We ran HSE06 on r²SCAN geometries on an O atom (bonded to 2 In and 1 Zn; to 2 In and 2 Zn without the defect; 2.25 Å from the defect) at interstitial H (charge -1; as H on metal; nearest metals Zn at 1.7 Å, In at 1.8 Å, Zn at 2.6 Å, Ga at 3.2 Å and Zn at 3.2 Å) in amorphous In-Ga-Zn-O (In:Ga:Zn = 1:1:4) (remark: such values missed their lab check; a learned potential made the glass; usually not the lowest form at this charge; the sign means little, as η is near 1) and found that its quadrupole coupling C_Q of ¹⁷O is 4.41 MHz. When an O atom (bonded to 1 In, 1 Ga and 2 Zn at 1.88 to 2.33 Å) in amorphous In-Ga-Zn-O (In:Ga:Zn = 1:1:2) (no defects, quench #4) is calculated with LAK on r²SCAN geometries (remark: such values missed their lab check; a learned potential made the glass), the quadrupole coupling C_Q of ¹⁷O is -2.75 MHz. We ran LAK on r²SCAN geometries on an O atom (bonded to 1 In and 2 Ga; 3.19 Å from the defect) at an O vacancy holding one H (charge +1; as H on metal; the missing O was bonded to 1 Ga and 3 Zn; nearest metals Ga at 1.7 Å, Zn at 2.0 Å, Zn at 2.3 Å, Zn at 2.6 Å and Ga at 3.8 Å) in underdense amorphous InGaZnO4 of density 4.75 g/cm³ (remark: such values missed their lab check; a learned potential made the glass) and found that its quadrupole coupling C_Q of ¹⁷O is 3.95 MHz. When an O atom (neighbours In at 2.14 Å (which has 4 O), In at 2.17 Å (6 O), In at 2.37 Å (6 O), In at 2.38 Å (7 O); 2.74 Å from the defect) at an O vacancy holding one H (charge +1; as H on metal; the missing O was bonded to 2 In and 2 Zn; nearest metals Zn at 1.8 Å, Zn at 1.9 Å, In at 2.0 Å, In at 2.6 Å and In at 3.7 Å) in amorphous In-Ga-Zn oxide (In:Ga:Zn = 4:2:3) is calculated with LAK on r²SCAN geometries (remark: such values missed their lab check; a learned potential made the glass), the quadrupole coupling C_Q of ¹⁷O is 2.11 MHz and the field-gradient asymmetry η is 0.67. We ran LAK on r²SCAN geometries on an O atom (bonded to 2 In and 1 Zn at 1.94 to 2.14 Å) in amorphous In-Ga-Zn-O (In:Ga:Zn = 10:1:1) (no defects, quench #4) (remark: such values missed their lab check; a learned potential made the glass) and found that its quadrupole coupling C_Q of ¹⁷O is 3.68 MHz. We ran HSE06 on r²SCAN geometries on an O atom (bonded to 4 In; 2.75 Å from the defect) at an O vacancy holding one H (charge -1; as H on metal; the missing O was bonded to 4 In; nearest metals In at 1.8 Å, In at 2.0 Å, In at 2.6 Å, In at 2.8 Å and In at 3.4 Å) in amorphous In-Ga-Zn-O (In:Ga:Zn = 4:1:1) (remark: such values missed their lab check; a learned potential made the glass; it may ionize in a larger cell; metals trap two of the electrons, and in HSE06 such forms are almost never as stable as charge +1) and found that its quadrupole coupling C_Q of ¹⁷O is -1.84 MHz. When an O atom (bonded to 2 In, 1 Ga and 1 Zn at 1.94 to 2.23 Å) in amorphous In-Ga-Zn oxide (In:Ga:Zn = 2:2:1) (defect-free, quenched sample 2) is calculated with r²SCAN (remark: such values missed their lab check; a learned potential made the glass), the quadrupole coupling C_Q of ¹⁷O is -1.78 MHz and the field-gradient asymmetry η is 0.87. We ran r²SCAN on an O atom (bonded to 2 Ga and 1 Zn; 2.86 Å from the defect) at an O vacancy holding two H (charge +2; as one H on metal and a hydroxyl; the missing O was bonded to 1 Ga and 3 Zn; nearest metals Ga at 1.7 Å, Zn at 2.1 Å, Zn at 2.2 Å, Zn at 2.7 Å and Ga at 3.0 Å) in amorphous In-Ga-Zn oxide (In:Ga:Zn = 1:3:2) (remark: such values missed their lab check; a learned potential made the glass; includes a lasting rearrangement of the glass) and found that its quadrupole coupling C_Q of ¹⁷O is 5.71 MHz and its field-gradient asymmetry η is 0.33. When an O atom (bonded to 2 In and 1 Ga at 1.89 to 2.07 Å) in amorphous In-Ga-Zn-O (In:Ga:Zn = 2:1:3) (no defects, quench #2) is calculated with r²SCAN with semicore states (remark: such values missed their lab check; a learned potential made the glass), the quadrupole coupling C_Q of ¹⁷O is 4.54 MHz. We ran r²SCAN on an O atom (bonded to 2 In, 1 Ga and 2 Zn; to 2 In, 1 Ga and 1 Zn without the defect; 2.86 Å from the defect) at interstitial H (charge -1; as H on metal; nearest metals Ga at 1.6 Å, Zn at 2.1 Å, In at 3.1 Å, Zn at 3.2 Å and In at 3.3 Å) in amorphous In-Ga-Zn oxide (In:Ga:Zn = 3:1:2) (remark: such values missed their lab check; a learned potential made the glass; usually not the lowest form at this charge; includes a lasting rearrangement of the glass) and found that its quadrupole coupling C_Q of ¹⁷O is -3.70 MHz and its field-gradient asymmetry η is 0.57. When an O atom (bonded to 3 In; to 4 In without the defect; 2.83 Å from the defect) at an O vacancy holding two H (charge +2; as one H on metal and a hydroxyl; the missing O was bonded to 1 In and 2 Ga; nearest metals In at 1.8 Å, Ga at 1.8 Å, Ga at 2.7 Å, Ga at 2.9 Å and Ga at 3.5 Å) in amorphous In-Ga-O with In:Ga = 3:1 is calculated with r²SCAN (remark: such values missed their lab check; a learned potential made the glass), the quadrupole coupling C_Q of ¹⁷O is 4.16 MHz and the field-gradient asymmetry η is 0.07. We ran HSE06 on r²SCAN geometries on an O atom (bonded to 2 In and 2 Zn; 3.24 Å from the defect) at interstitial H (charge -1; as H on metal; nearest metals Ga at 1.8 Å, In at 2.0 Å, Zn at 2.5 Å, In at 3.1 Å and Ga at 3.2 Å) in amorphous In-Ga-Zn-O (In:Ga:Zn = 2:1:1) (remark: such values missed their lab check; a learned potential made the glass; usually not the lowest form at this charge; the sign means little, as η is near 1) and found that its quadrupole coupling C_Q of ¹⁷O is -1.90 MHz. When an O atom (bonded to 3 Ga; 3.91 Å from the defect) at an O vacancy holding one H (charge +1; as H on metal; the missing O was bonded to 4 Ga; nearest metals Ga at 1.8 Å, Ga at 2.1 Å, Ga at 2.2 Å, Ga at 2.3 Å and Ga at 3.4 Å) in Ga2O3 (amorphous) is calculated with LAK on r²SCAN geometries (remark: such values missed their lab check; a learned potential made the glass), the quadrupole coupling C_Q of ¹⁷O is 5.58 MHz. We ran r²SCAN on an O atom (bonded to 2 Ga and 1 Zn at 1.79 to 1.96 Å) in amorphous In-Ga-Zn oxide (In:Ga:Zn = 1:2:1) (defect-free, quenched sample 4) (remark: such values missed their lab check; a learned potential made the glass) and found that its quadrupole coupling C_Q of ¹⁷O is 4.74 MHz and its field-gradient asymmetry η is 0.68. We ran r²SCAN with semicore states on an O atom (bonded to 2 In and 2 Zn at 2.01 to 2.25 Å) in amorphous In-Ga-Zn oxide (In:Ga:Zn = 3:1:1) (defect-free, quenched sample 4) (remark: such values missed their lab check; a learned potential made the glass) and found that its quadrupole coupling C_Q of ¹⁷O is 3.93 MHz. When an O atom (bonded to 1 In and 3 Zn; 3.35 Å from the defect) at interstitial H (charge -1; as a hydroxyl; nearest metals Zn at 2.4 Å, Zn at 2.5 Å, In at 2.6 Å, Zn at 2.7 Å and In at 2.9 Å) in amorphous In-Zn-O with In:Zn = 1:5 is calculated with HSE06 on r²SCAN geometries (remark: such values missed their lab check; a learned potential made the glass; it may ionize in a larger cell; metals trap two of the electrons, and in HSE06 such forms are almost never as stable as charge +1), the quadrupole coupling C_Q of ¹⁷O is -2.37 MHz.